With r2SCAN, we obtain for Ta₂Al₅Ge₅ in Cmcm a calculated band gap of 0.00 eV.

With HSE06, we obtain for Pb(PF₆)₂ in P-4m2 a calculated band gap of 8.10 eV.

With r²SCAN+rVV10, we obtain for cadmium diarsenide in Pna2₁ a calculated band gap of 1.24 eV. Measurements on CdAs2 (tetragonal, I4122) find a band gap of 1.0 eV.

Calculations on K6Be8O11 in P-1 with r2SCAN yield a calculated band gap of 4.15 eV.

With r²SCAN+rVV10, we obtain for MgGaTe₃ in P2₁/m a calculated band gap of 0.00 eV.

Calculations on TlMgPuBr6 in P-31c with r²SCAN+rVV10 yield a calculated band gap of 1.06 eV.

With HSE06, we obtain for Be₂MnCl₆ in C2/c a calculated band gap of 5.97 eV.

Calculations on C₁₀H₁₀ClNO in P2₁ with HSE06 yield a calculated band gap of 2.88 eV.

Calculations on barium selenide in R3m with HSE06 yield a calculated band gap of 2.87 eV. Experiment gives BaSe (NaCl structure, Fm-3m) a band gap of 3.42 eV (2 K, indirect, X-Gamma).

Calculations on CuAlF₆ in R-3 with HSE06 yield a calculated band gap of 3.82 eV.

Calculations on HgCdOSe in Pca2₁ with r2SCAN yield a calculated band gap of 0.00 eV.

With r2SCAN, we obtain for Sc6Fe2Rh in Immm a calculated band gap of 0.00 eV.

With HSE06, we obtain for zirconyl sulfate in C2/c a calculated band gap of 5.85 eV.

With HSE06, we obtain for Ni2FeO4 in Fd-3m a calculated band gap of 0.00 eV.

With HSE06, we obtain for Cs₂CrI₄ in I4/mmm a calculated band gap of 0.00 eV.

Calculations on RbKGa₃ in I4/mmm with HSE06 yield a calculated band gap of 0.57 eV.

Calculations on Ba₆Cu₂N in P2₁/c with HSE06 yield a calculated band gap of 0.00 eV.

Calculations on C₁₈H₁₀Cd₂N₄O₁₂ in C2/m with HSE06 yield a calculated band gap of 2.58 eV.

With r2SCAN, we obtain for Li₆Eu₅Sn₉ in Cmcm a calculated band gap of 0.00 eV.

With r²SCAN+rVV10, we obtain for CsSrTaSe₄ in P2₁/m a calculated band gap of 2.32 eV.

Calculations on Rb3K5Cl8 in R-3m with r²SCAN+rVV10 yield a calculated band gap of 5.67 eV.

With r2SCAN, we obtain for YCrS₃ in Pnma a calculated band gap of 0.71 eV.

With HSE06, we obtain for Ca₂InRuO₆ in C2/m a calculated band gap of 2.42 eV.

Calculations on Cs₃La₂Br₉ in R-3c with r²SCAN+rVV10 yield a calculated band gap of 4.04 eV.